First-principles data

KLuW2O8 (C2/c); B3LYP (remark: the highest polar mode's); TO phonon at Γ: 928 cm⁻¹
MnTiO3-I; DFT (LDA) (remark: the highest polar mode's); TO phonon at Γ: 627 cm⁻¹